Calculated properties

Within DFT (r2SCAN), Mg on Ga's site with added H near the interface of Al2O3 on GaN(0001) (6.2 Å into the GaN from interface 1, the Ga face, (0001), of GaN against Al2O3) (remark: one site in one model; not checked against measurements) is found to have a H dissociation energy to an interstitial site 5.1 Å into GaN, EF at EV of GaN (positive if bound) of 0.82 eV, a binding energy of H (positive for bound) referenced to the H interstitial 5.1 Å deep in GaN, EF at midgap of GaN of 0.82 eV and a H trapping energy relative to the H interstitial 5.1 Å into GaN (positive = bound), EF = EC of GaN of 0.60 eV.